Computed values

Ca2Cu3O4Cl2 (I4/mmm) was studied in DFT (LDA), where its volume equals 14.8 Å³ per atom.
Within DFT-PBEsol, orthorhombic InS (2 GPa) is found to have a lowest optical phonon at the zone centre (negative if imaginary) of 39.62 cm⁻¹, a mean electronic relative permittivity of 11.93 and a long-wavelength refractive index (mean over directions) of 3.453.
Within WC, pyrite-type RuO2 (3 GPa) is found to have a density of states within about 0.4 eV of the Fermi level of 0.478 states/eV per atom.
V2ZnO4 (I41/amd, no. 141) was studied in PET-OMat-S (machine-learned potential) (remark: doubtful; without LO-TO splitting), where its highest zone-center phonon equals 634 cm⁻¹.
Rh2PtNi (P3m1) was studied in DFT-PBEsol, where its density of states within about 0.2 eV of the Fermi level equals 1.925 states/eV per atom, its mean Fermi velocity equals 2.599 10⁵ m/s, its spin polarisation near the Fermi level equals -7.73 % and its largest spin moment on one atom equals 0.590 μB.
NbTiCa2O6 (P4/mmm, no. 123) was studied in SevenNet-l3i5 (machine-learned potential) (remark: without LO-TO splitting), where its highest zone-center phonon equals 638 cm⁻¹.
antifluorite ReK2Cl6 (Fm-3m, no. 225) was studied in DFT-PBE (remark: not the ground state; doubtful), where its calculated band gap equals 1.05 eV.
TlMnGe2O6 (C2/c) was studied in PBE+U, where its largest spin moment on one atom equals 3.960 μB.
Within DFT-PBEsol, Zr3HfO8 (P-4m2, no. 115) ((110)-plane biaxial strain: +1.6%, cell clamped out of plane) is found to have a calculated smallest direct gap of 4.079 eV.
AlInO3 (R32, no. 155) ((11-20)-plane biaxial strain: -2.25%) was studied in DFT-PBE, where its electron effective mass equals 0.26 electron masses.
TiAl2PbO6 (P4/mmm, no. 123) was studied in revPBE (remark: doubtful), where its electron effective mass equals 1.17 electron masses.
Within DFT-PBEsol, MgSiNSb (P3m1) is found to have an elastic constant C44 of 11.93 GPa.